Calculated properties

crystal  symmetry  case  functional  remark  result
monoclinic HfO2  P21/c  interstitial Ir, in its lowest form at each charge  DD-r2SCAN  the supercell may bias an open shell's anisotropy; not checked against measurements  dE_f/dε_∥ ((001) biaxial strain, tension positive, charge state +2, EF = E_VBM) -169 meV/%; ∂E_form/∂ε for [100] uniaxial loading with free lateral relaxation, tensile strain positive, charge +2, Fermi energy at the VBM -41 meV/%
α-Al2O3  -  Mo_{Al} defect, ground-state structure at each charge state q  DD-r2SCAN  the supercell may bias an open shell's anisotropy; not checked against measurements  dE_f/dε_∥ ((001) biaxial strain, tension positive, charge state -1, EF = E_VBM) -435 meV/%; ∂E_form/∂ε for [100] uniaxial loading with free lateral relaxation, tensile strain positive, charge -1, Fermi energy at the VBM -153 meV/%